Calculations on polar orthorhombic (Pca21) Hf0.5Zr0.5O2 with N on 3.12% of the anion sites and compensating vacancies on 1.56% of the O sites ((111) film at +2% biaxial strain, one quasi-random Hf16Zr16O61N2 cell, single domain, axis 1 the long one and 3 along the polarization as counted from fluorite) with r2SCAN+rVV10 (remark: not checked against measurements) yield an elastic stiffness constant C44 of 81 GPa, an elastic stiffness constant C55 of 69 GPa and an elastic stiffness constant C66 of 106 GPa.
Calculations on Pca2₁ ZrO₂ with 6.25% V on cation sites and 3.12% N on anion sites (stress-free, one quasi-random Zr30V2O62N2 cell, single domain, axis 1 the long one and 3 along the polarization as counted from fluorite) with r2SCAN (remark: not checked against measurements) yield an elastic stiffness constant C44 of 79 GPa, an elastic stiffness constant C55 of 66 GPa and an elastic stiffness constant C66 of 104 GPa.
Calculations on polar Pca2₁ ZrO₂ containing Ca on 6.25% of cation sites together with compensating O-site vacancies on 3.12% of O sites ((111) film at 0% biaxial strain, one quasi-random Zr30Ca2O62 cell, single domain, axis 1 the long one and 3 along the polarization as counted from fluorite) with r2SCAN+rVV10 (remark: not checked against measurements; the polar phase is strongly distorted) yield an elastic stiffness constant C44 of 69 GPa, an elastic stiffness constant C55 of 59 GPa and an elastic stiffness constant C66 of 82 GPa.
With HSE06, we obtain for cation-codoped polar orthorhombic HfO₂ containing Sc (12.5% of cation sites) and W (6.25% of cation sites) (stress-free, one quasi-random Hf26Sc4W2O64 cell, single domain, axis 1 the long one and 3 along the polarization as counted from fluorite) (remark: not checked against measurements) an elastic stiffness constant C44 of 91 GPa, an elastic stiffness constant C55 of 73 GPa and an elastic stiffness constant C66 of 116 GPa.
Calculations on polar orthorhombic (Pca21) Hf0.5Zr0.5O2 with Ga on 3.12% of the cation sites, Sc on 3.12% of the cation sites and compensating vacancies on 1.56% of the O sites (stress-free, one quasi-random Hf15Zr15GaScO63 cell, single domain, axis 1 the long one and 3 along the polarization as counted from fluorite) with r2SCAN+rVV10 (remark: not checked against measurements) yield an elastic stiffness constant C44 of 80 GPa, an elastic stiffness constant C55 of 79 GPa and an elastic stiffness constant C66 of 117 GPa.
With PBEsol, we obtain for cation-codoped polar orthorhombic HfO₂ containing Sr (3.12% of cation sites) and Nb (6.25% of cation sites) (stress-free, one quasi-random Hf29Nb2SrO64 cell, single domain, axis 1 the long one and 3 along the polarization as counted from fluorite) (remark: not checked against measurements) an elastic stiffness constant C44 of 87 GPa, an elastic stiffness constant C55 of 87 GPa and an elastic stiffness constant C66 of 127 GPa.
Calculations on cation-codoped polar orthorhombic HfO₂ containing Y (12.5% of cation sites) and W (6.25% of cation sites) (stress-free, one quasi-random Hf26Y4W2O64 cell, single domain, axis 1 the long one and 3 along the polarization as counted from fluorite) with r2SCAN (remark: not checked against measurements) yield an elastic stiffness constant C44 of 86 GPa, an elastic stiffness constant C55 of 73 GPa and an elastic stiffness constant C66 of 112 GPa.
Calculations on polar Pca2₁ HfO₂ containing La on 12.5% of cation sites together with compensating O-site vacancies on 3.12% of O sites ((001) film at +2% biaxial strain, one quasi-random Hf28La4O62 cell, single domain, axis 1 the long one and 3 along the polarization as counted from fluorite) with r2SCAN (remark: not checked against measurements; the polar phase is strongly distorted) yield an elastic stiffness constant C44 of 69 GPa, an elastic stiffness constant C55 of 37 GPa and an elastic stiffness constant C66 of 56 GPa.
With HSE06, we obtain for polar orthorhombic (Pca21) ZrO2 with La on 6.25% of the cation sites, Sc on 6.25% of the cation sites and compensating vacancies on 3.12% of the O sites (stress-free, one quasi-random Zr28La2Sc2O62 cell, single domain, axis 1 the long one and 3 along the polarization as counted from fluorite) (remark: not checked against measurements; a more distorted form of the stress-free polar phase is lower) an elastic stiffness constant C44 of 75 GPa, an elastic stiffness constant C55 of 58 GPa and an elastic stiffness constant C66 of 92 GPa.
With r2SCAN+rVV10, we obtain for polar orthorhombic (Pca21) ZrO2 with S on 1.56% of the anion sites (stress-free, Zr32O63S cell, single domain, axis 1 the long one and 3 along the polarization as counted from fluorite) (remark: not checked against measurements) an elastic stiffness constant C44 of 84 GPa, an elastic stiffness constant C55 of 89 GPa and an elastic stiffness constant C66 of 123 GPa.
With HSE06, we obtain for cation-codoped polar orthorhombic ZrO₂ containing Ge (6.25% of cation sites) and Sn (6.25% of cation sites) (stress-free, one quasi-random Zr28Ge2Sn2O64 cell, single domain, axis 1 the long one and 3 along the polarization as counted from fluorite) (remark: not checked against measurements; the polar phase is strongly distorted) an elastic stiffness constant C44 of 76 GPa, an elastic stiffness constant C55 of 8 GPa and an elastic stiffness constant C66 of 81 GPa.
Calculations on cation-codoped polar orthorhombic HfO₂ containing La (3.12% of cation sites) and P (3.12% of cation sites) (stress-free, one quasi-random Hf30LaPO64 cell, single domain, axis 1 the long one and 3 along the polarization as counted from fluorite) with PBEsol (remark: not checked against measurements) yield an elastic stiffness constant C44 of 84 GPa, an elastic stiffness constant C55 of 77 GPa and an elastic stiffness constant C66 of 114 GPa.
With HSE06, we obtain for polar Pca2₁ ZrO₂ containing Tb on 18.8% of cation sites together with compensating O-site vacancies on 4.69% of O sites (stress-free, one quasi-random Zr26Tb6O61 cell, single domain, axis 1 the long one and 3 along the polarization as counted from fluorite) (remark: not checked against measurements; the polar phase is strongly distorted; a more distorted form of the stress-free polar phase is lower) an elastic stiffness constant C44 of 66 GPa, an elastic stiffness constant C55 of 53 GPa and an elastic stiffness constant C66 of 73 GPa.
With HSE06, we obtain for cation-codoped polar orthorhombic Hf₀.₅Zr₀.₅O₂ containing Sr (3.12% of cation sites) and Ta (6.25% of cation sites) (stress-free, one quasi-random Zr15Hf14Ta2SrO64 cell, single domain, axis 1 the long one and 3 along the polarization as counted from fluorite) (remark: not checked against measurements) an elastic stiffness constant C44 of 91 GPa, an elastic stiffness constant C55 of 83 GPa and an elastic stiffness constant C66 of 124 GPa.
Calculations on cation-codoped polar orthorhombic HfO₂ containing Sr (6.25% of cation sites) and Mo (6.25% of cation sites) (stress-free, one quasi-random Hf28Sr2Mo2O64 cell, single domain, axis 1 the long one and 3 along the polarization as counted from fluorite) with LDA (remark: not checked against measurements) yield an elastic stiffness constant C44 of 86 GPa, an elastic stiffness constant C55 of 86 GPa and an elastic stiffness constant C66 of 124 GPa.
Calculations on Pca2₁ Hf₀.₅Zr₀.₅O₂ with 12.5% Y on cation sites and 6.25% F on anion sites (stress-free, one quasi-random Hf14Zr14Y4O60F4 cell, single domain, axis 1 the long one and 3 along the polarization as counted from fluorite) with PBEsol (remark: not checked against measurements) yield an elastic stiffness constant C44 of 79 GPa, an elastic stiffness constant C55 of 78 GPa and an elastic stiffness constant C66 of 110 GPa.
Calculations on polar orthorhombic (Pca21) HfO2 with Al on 6.25% of the cation sites and H on 3.12% of the anion sites (stress-free, one quasi-random Hf30Al2O62H2 cell, single domain, axis 1 the long one and 3 along the polarization as counted from fluorite) with LDA (remark: not checked against measurements) yield an elastic stiffness constant C44 of 95 GPa, an elastic stiffness constant C55 of 87 GPa and an elastic stiffness constant C66 of 132 GPa.